transition-state theory on optB88-vdW//r2SCAN+rVV10 (no better than guessing on published processes) predicts that the initial uptake of RuO4 after the inhibitor isopropanol (100 Pa; a layer with a one-molecule gap in each cell wherever it stays) on bare TiN(100) surface relative to an amorphous Si3N4 surface with NH2 and NH densities of 4.3 and 4.3 nm⁻² (P_prec = 10 Pa) (remark: r2SCAN+rVV10 missed its lab check on sticking probabilities; first steps on ideal surfaces, not a film's selectivity; one patch of a glass that a learned potential made; the slab has a lower form; this approach missed its lab check on selectivity; uptake on Si3N4 is rough; uptake on TiN(100) is rough) has a decimal log of the ratio of uptake rates on TiN(100) and on Si3N4 at 150 °C of 7.9 and a decimal log of the ratio of uptake rates on TiN(100) and on Si3N4 at 250 °C of 7.3.